{"formula": "Ga5P4As", "sg": "R3m", "xc": "GGA-PBEsol", "lowest optical phonon at the zone centre (negative if imaginary) [cm⁻¹]": 50.83}
{"formula": "ScGe2BiO6", "sg": "Amm2, No. 38", "xc": "SevenNet-0 (machine-learned potential)", "lowest optical phonon at the zone centre (negative if imaginary) [cm⁻¹]": -124.2}
{"formula": "ordered GaSe0.75S0.25", "sg": "P3m1, No. 156", "xc": "PBE+D3(BJ)", "lowest optical phonon at the zone centre (negative if imaginary) [cm⁻¹]": 21.15}
{"formula": "Ru2PtNiSi4", "sg": "Pm, No. 6", "xc": "SevenNet-0 (machine-learned potential)", "lowest optical phonon at the zone centre (negative if imaginary) [cm⁻¹]": 80.13}